DFT results

Formula	Case	Method	Remark	Result
amorphous SiO2 with 4.1 F per nm²	etch step (*O)3SiF + COF2(g) → (*O)2SiF2 + *OCOF (COF2 breaking the Si-O back bond), at the Si that starts bonded to F at 1.56, O at 1.61, O at 1.62 and O at 1.64 Å, whose 1.64 Å bond breaks, 1.45 nm² cell	r²SCAN+rVV10	one edge is a state of the slab's back; one patch of a glass that a learned potential made; one site of one small amorphous model; the surface is metastable, as it has a lower form	position of the slab's highest filled level prior to reaction, with the vacuum level set to zero -8.84 eV; slab conduction band minimum (CBM) including surface states, relative to vacuum, before reaction -2.35 eV
Si(110) surface with each topmost Si atom bonded to one F atom	etch step (*Si)(*SiF)SiF2 + F2(g) → (*SiF)SiF3 + *SiF (F2 breaking the Si-Si back bond; once the site has reacted with 1 F2), 1.25 nm² cell	r²SCAN+rVV10	its k-points omit Γ, so the gap may be too wide	position of the slab's highest filled level prior to reaction, with the vacuum level set to zero -7.08 eV; slab conduction band minimum (CBM) including surface states, relative to vacuum, before reaction -5.07 eV; top of the slab's occupied states relative to vacuum at the end of the step, with any evolved gas removed -7.19 eV; bottom of the slab's unoccupied states relative to vacuum at the end of the step, with any evolved gas removed -5.19 eV
a-Si<sub>3</sub>N<sub>4</sub> (4.3 F nm⁻², 4.3 NH nm⁻²)	etch step (*N)SiF3 + CHF3(g) → *N(CHF2) + SiF4(g) (CHF3 breaking the last Si-N back bond; once the site has reacted with 2 HF), at the Si that starts bonded to F at 1.57, F at 1.58, F at 1.58 and N at 1.67 Å, whose 1.67 Å bond breaks, 1.16 nm² cell	r²SCAN+rVV10	one patch of a glass that a learned potential made; one site of one small amorphous model; the surface is metastable, as it has a lower form	position of the slab's highest filled level prior to reaction, with the vacuum level set to zero -6.19 eV; slab conduction band minimum (CBM) including surface states, relative to vacuum, before reaction -1.97 eV; change in outward dipole moment per cell from the initial surface to the transition state -0.23 e Å; Hirshfeld charge on the reacting N atom at the transition state -0.32 e
a-InGaZnO<sub>4</sub> slab with a surface OH concentration of 6.9 per nm²	reaction OH* + H2S → SH* + H2O (surface group's replacement), 1.16 nm² cell	r²SCAN+rVV10	one patch of a glass that a learned potential made; other bonds change too	highest occupied orbital energy E<sub>HOMO</sub> of the reacted slab (vacuum level at zero, any gaseous product desorbed) -6.36 eV; position of the reacted slab's lowest empty electronic state relative to E<sub>vac</sub> after release of any product gas -4.17 eV; difference in surface-normal dipole per cell, reacted surface without any gaseous product minus the step's starting surface (positive towards the vacuum) -0.12 e Å
Si0.5Ge0.5(100)-(2×1), with one F on each dimer atom	etch step H(g) → H (on the site's neighbour Ge), with the surface's Ge-Ge parted (the first reaction of H• near the Ge-Ge back bond of (*Ge)(*Si)(*SiF)GeF), near the site: one Ge that starts bonded to Si at 2.37, Ge at 2.43, Ge at 2.45 and Ge at 2.45 Å, 1.22 nm² cell	r²SCAN+rVV10	its k-points omit Γ, so the gap may be too wide; one random arrangement of the alloy	position of the slab's highest filled level prior to reaction, with the vacuum level set to zero -7.05 eV; slab conduction band minimum (CBM) including surface states, relative to vacuum, before reaction -5.64 eV
H-Ge(100) surface (2×1, 1 H on each dimer atom)	etch step Br2(g) → Br (on a further H) + Br (on the site's own Ge and its neighbour Ge), with the surface's Ge-Ge (the named bond) and Ge-H parted, which frees HBr (the first reaction of Br2 near the Ge-Ge dimer bond of (*Ge)2(*GeH)GeBr), 1.28 nm² cell	r²SCAN+rVV10	its k-points omit Γ, so the gap may be too wide	position of the slab's highest filled level prior to reaction, with the vacuum level set to zero -5.21 eV; slab conduction band minimum (CBM) including surface states, relative to vacuum, before reaction -3.82 eV
α-Al<sub>2</sub>O<sub>3</sub>(0001) hydroxylated to 15.3 bridging OH/nm²	reaction O-SiH2(NEt2)* + H2O → O-SiH2(OH)* + HNEt2 (co-reactant's ligand exchange; following O-H* + SiH2(NEt2)2 → O-SiH2(NEt2)* + HNEt2; the grafted Si is bonded to one O of the surface), 1.37 nm² cell	r²SCAN+rVV10	-	ε<sub>HOMO</sub> of the starting slab relative to the vacuum level -5.29 eV; lowest unoccupied orbital energy of the unreacted slab on the vacuum scale -0.65 eV; change in outward dipole moment per cell from the initial surface to the transition state -0.14 e Å
(110)-oriented GaP surface, otherwise free of adsorbates	reaction PH3(g) + Cl* → PH2* + HCl(g) (exchange with a surface group; the molecule's H atom bonds to the surface group's Cl atom, and the rest of the molecule stays on the surface) at a surface Ga atom, a neighbouring P bears H, 1.25 nm² cell	r²SCAN+rVV10	its k-points omit Γ, so the gap may be too wide	ε<sub>HOMO</sub> of the starting slab relative to the vacuum level -6.01 eV; lowest unoccupied orbital energy of the unreacted slab on the vacuum scale -4.10 eV; highest occupied orbital energy E<sub>HOMO</sub> of the reacted slab (vacuum level at zero, any gaseous product desorbed) -5.70 eV; position of the reacted slab's lowest empty electronic state relative to E<sub>vac</sub> after release of any product gas -3.94 eV
OH/H-terminated AlN(10-10) (one OH per surface Al, one H per surface N)	reaction O-H* + AlMe3 → O-AlMe2* + CH4 (first ligand exchange), 0.93 nm² cell	r²SCAN+rVV10	-	highest occupied orbital energy E<sub>HOMO</sub> of the reacted slab (vacuum level at zero, any gaseous product desorbed) -6.05 eV; position of the reacted slab's lowest empty electronic state relative to E<sub>vac</sub> after release of any product gas -2.35 eV; difference in surface-normal dipole per cell, reacted surface without any gaseous product minus the step's starting surface (positive towards the vacuum) -0.26 e Å
bare monoclinic HfO<sub>2</sub>(-111)	reaction SiMe3(NHSiMe3) → SiMe3* + NHSiMe3* (dissociative adsorption), 1.31 nm² cell	r²SCAN+rVV10	-	ε<sub>HOMO</sub> of the starting slab relative to the vacuum level -6.86 eV; lowest unoccupied orbital energy of the unreacted slab on the vacuum scale -2.34 eV; change in outward dipole moment per cell from the initial surface to the transition state 0.20 e Å